Calculated properties

Cu11Al9 [C2/m] | DFT (r2SCAN) | Cu 3d partial density of states at the Fermi level per eV per Cu atom 0.072 | Al 3p partial density of states at the Fermi level per eV per Al atom 0.27
Sr2IrIn2 [C2/m] | DFT (r2SCAN) | per-atom electron population of the occupied Ir(5d) states 8.4 | occupied Ir 5d band centre relative to EF -1.96 eV | per-atom electron population of the occupied In(5s) states 1.4 | occupied In 5s band centre relative to EF -5.45 eV | per-atom electron population of the occupied In(5p) states 2.5 | occupied In 5p band centre relative to EF -1.96 eV